Crystal & System & Functional & Remark & Shortest Co–Si separation, defect charge +1 [Å] & Shortest Co–Si separation, defect charge 0 [Å] & Shortest Co–Si separation, defect charge -2 [Å] \\
\hline
FeSi-type ruthenium monosilicide & interstitial Co atom & DD-RSH-CAM & this charge state isn't settled & 2.08 & 2.08 & 2.09 \\